Simulation summary

barium nickel fluoride BaNiF₅ [No. 71] by r2SCAN+U shifted to the HSE06 gap => refractive index for 589 nm light polarised parallel to the a-axis 1.63, refractive index for 589 nm light polarised parallel to the b-axis 1.75, nc(589 nm) 1.69
cobalt platinum oxide CoPt₃O₆ [No. 65] by r2SCAN+U shifted to the HSE06 gap => refractive index for 589 nm light polarised parallel to the a-axis 3.10, refractive index for 589 nm light polarised parallel to the b-axis 3.18, nc(589 nm) 2.70
Li2Tl2NpTe4 [C2/m] by r2SCAN+rVV10 shifted to the HSE06 gap => n at 589 nm along the indicatrix axis 29° from the crystallographic c axis 2.93, refractive index n at 21° from [010] (λ = 589 nm) 3.05, refractive index at 589 nm for light polarized at 53° to a 3.20
Hg₃AsS₄Cl [No. 186] by r2SCAN shifted to the HSE06 gap => n(E ⊥ c) at 589 nm 2.90, nc(589 nm) 2.46
potassium chromium tin chloride KCrSn₂Cl₈ [No. 2] by r2SCAN+U+rVV10 shifted to the HSE06 gap => refractive index at 589 nm for light polarized at 42° to a 2.01, n at 589 nm along the indicatrix axis 15° from the crystallographic c axis 2.05, refractive index n at 48° from [010] (λ = 589 nm) 2.11
aluminum tantalum oxide AlTa₂O₆ [No. 136] by r2SCAN shifted to the HSE06 gap => n(E ⊥ c) at 589 nm 1.96, nc(589 nm) 1.82
C₁₄H₇N₄O₁₂Rb [No. 2] by r2SCAN+rVV10 shifted to the HSE06 gap => refractive index n at 36° from [010] (λ = 589 nm) 1.59, n at 589 nm along the indicatrix axis 14° from the crystallographic c axis 1.87, refractive index at 589 nm for light polarized at 54° to a 1.99
Bi(SO₄)F [No. 12] by r2SCAN shifted to the HSE06 gap => refractive index n for 589 nm light polarised nearly normal to the b–c plane 1.77, n at 589 nm along the indicatrix axis 10° from the crystallographic c axis 1.81, refractive index for 589 nm light polarised parallel to the b-axis 1.81
C₉H₆O₂ [No. 2] by r2SCAN+rVV10 shifted to the HSE06 gap => refractive index at 589 nm for light polarized at 30° to a 1.51, refractive index n at 16° from [010] (λ = 589 nm) 1.97, n at 589 nm along the indicatrix axis 14° from the crystallographic c axis 2.22
C12H36AgBiI12N4 [P-1] by r2SCAN shifted to the HSE06 gap + spin-orbit coupling => n at 589 nm along the indicatrix axis 25° from the crystallographic c axis 2.29, refractive index at 589 nm for light polarized at 35° to a 2.44, refractive index n at 30° from [010] (λ = 589 nm) 2.57
WMoSe3S [P3m1] by r2SCAN shifted to the HSE06 gap + spin-orbit coupling => n(E ⊥ c) at 589 nm 4.82, nc(589 nm) 3.32
aluminium selenide [No. 62] by r2SCAN shifted to the HSE06 gap => refractive index for 589 nm light polarised parallel to the a-axis 2.55, refractive index for 589 nm light polarised parallel to the b-axis 2.56, nc(589 nm) 2.55
PdRuBr6 [C2/m] by r2SCAN+rVV10 shifted to the HSE06 gap => refractive index n at 35° from [010] (λ = 589 nm) 2.85, refractive index at 589 nm for light polarized at 51° to a 3.11, n at 589 nm along the indicatrix axis 28° from the crystallographic c axis 3.44
t-lithium iron(III) oxide [No. 33] by r2SCAN+U shifted to the HSE06 gap => refractive index for 589 nm light polarised parallel to the a-axis 2.01, refractive index for 589 nm light polarised parallel to the b-axis 1.94, nc(589 nm) 1.98 [expt.: LiFeO2 (cubic, Fm-3m): refractive index = 2.4 (single crystal, at 671 nm)]
C₁₈H₂₄Br₄I₂S₈ [No. 12] by r2SCAN+rVV10 shifted to the HSE06 gap => refractive index at 589 nm for light polarized at 39° to a 1.73, refractive index for 589 nm light polarised parallel to the b-axis 2.07, n at 589 nm along the indicatrix axis 47° from the crystallographic c axis 2.10
NaSn(CO₃)(PO₄) [No. 11] by r2SCAN shifted to the HSE06 gap => refractive index for 589 nm light polarised parallel to the b-axis 1.54, refractive index at 589 nm for light polarized at 10° to a 1.58, n at 589 nm along the indicatrix axis 11° from the crystallographic c axis 1.65